Task: estimate the HSE result for C on O's site next to N on O's site in alpha-quartz SiO2 (space group P3221) (charge 0, spin 1/2, about C1 symmetry, nucleus: C with 1 N at 1.45 Å and 2 Si at 1.86 to 1.87 Å, part of the defect and with the most spin).
Answer: principal ¹³C hyperfine value (smallest in size) 6.55 MHz, principal ¹³C hyperfine value (middle in size) 8.06 MHz, principal ¹³C hyperfine value (largest in size) 192 MHz and core-polarization part of the isotropic ¹³C hyperfine coupling -71.3 MHz

Q: What does DFT-LDA give for (Sr, Si)-codoped w-AlN with Sr on 12.5% and Si on 12.5% of cation sites (stress-free, one quasi-random Al36Sr6Si6N48 cell)?
A: The static permittivity perpendicular to c (at fixed strain) is 9.81 and the static permittivity along c (at fixed strain) is 10.72.

Task: estimate the TASK on r2SCAN geometries result for Te-substituted Si3Ge (P-4m2, 4.17% of the Si sublattice, dopant concentration 1.5×10²¹ cm⁻³) (ordered alloy, periodic array of neutral dopants, site beside 2 Si and 2 Ge, at the undoped r2SCAN lattice, site symmetry mm2, no spin-orbit coupling) (remark: not checked against measurements; another form is close in energy, and other methods may prefer it).
Answer: number of free electrons per dopant 2

Q: What does PBEsol on HSE06 geometries give for a vacancy of In in bixbyite In2O3 (space group Ia-3) (charge 0, spin 1/2, on the In site with 6 O at a mean 2.19 Å, about C2 symmetry, nucleus: In with 6 O at 2.07 to 2.28 Å, 4.43 Å from the atom with the most spin, mean of 2 alike)?
A: The quadrupole coupling eQVzz/h of ¹¹⁵In is 165 MHz and the net spin on the atom (in its Voronoi cell) is 0.000 electrons.

Q: What does r2SCAN ΔSCF on r2SCAN+rVV10 geometries give for a surface Zr atom (bonded to 7 O, and to Cl of the adsorbate; 1.4 Å below the adsorbate-free surface's top heavy atom) beside the adsorbed product of the step HfCl3* → HfCl2* + Cl* (earlier: HfCl4 dissociates at its bond to Cl) on bare monoclinic ZrO2(-111) (coverage 0.75 per nm²) (remark: its lab check passed, but had no case like this; its calibration, in a metal, may not carry over; the product may have lower forms; less sure for a transition metal in a compound)?
A: The core-level Zr 3d5/2 binding energy (from the vacuum level of the adsorbate-free surface, calibrated to one measured line) is 186.72 eV.

Task: estimate the rev-vdW-DF2 result for an antiparallel-stacked SnSe2 bilayer (interlayer sliding, AbC AcB → AbC BaC) (at +2% biaxial strain, sites lettered from the bottom, anions in capitals) (remark: the same calculation in r2SCAN+rVV10 missed its lab check; sensitive to the choice of valence shells).
Answer: width of a shear domain wall (Frenkel-Kontorova model) 2.63 nm

Task: estimate the r2SCAN+rVV10//rev-vdW-DF2 result for H–O bond cleavage in adsorbed OH, leaving H* and O*, on IrAl(110) with mixed Al/Ir termination (remark: not checked against measurements).
Answer: reaction energy (each species adsorbed separately) -0.42 eV

Q: What does LAK on r2SCAN geometries give for a Ga atom (bonded to 4 O; 3.78 Å from the defect) at interstitial H (charge +1; as a hydroxyl; nearest metals Zn at 2.4 Å, Zn at 2.4 Å, In at 2.7 Å, In at 2.7 Å and In at 2.7 Å) in low-density amorphous structure of InGaZnO4 at 5.24 grams per cubic centimetre (remark: such values missed their lab check; a learned potential made the glass)?
A: The quadrupole coupling C_Q of ⁷¹Ga is 13.3 MHz.